With hybrid DFT (HSE06), we obtain for TiS (space group P-6m2) (+2.4% biaxial strain in the (11-20) plane) a calculated band gap Eg of 0.00 eV.
Calculations on Hf2CrPt (space group P4/mmm, No. 123) with hybrid DFT (HSE06) (remark: without LO-TO splitting) yield a top zone-centre optical mode of 231 1/cm.